Computed values

Bi2Ga4O9 (space group Pbam) / vdW-DF3-opt2 / aggregate shear modulus 51.5 GPa / E (polycrystalline average) 130 GPa / orientation-averaged Poisson's ratio 0.267 / elastic modulus C<sub>11</sub> 123 GPa / elastic modulus C<sub>12</sub> 70.2 GPa / elastic modulus C<sub>13</sub> 55.3 GPa